DFT results

compound, space group, theory, computed electronic band gap [eV]
YBi₃S₆, P2₁/m, HSE06, 1.79
KSbTeSe, P3m1, r2SCAN+rVV10, 0.98